Compound  Space group  Case  Functional  Result
TiHf2SiO8  Cmm2  -  hybrid DFT (HSE06)  calculated E_g^dir 3.744 eV
C3H6N6O5  P21/c  3 GPa  r2SCAN+D3(BJ)  longest N bond length in the first coordination shell 1.382 Å; ΔV/V_0 -10.25 %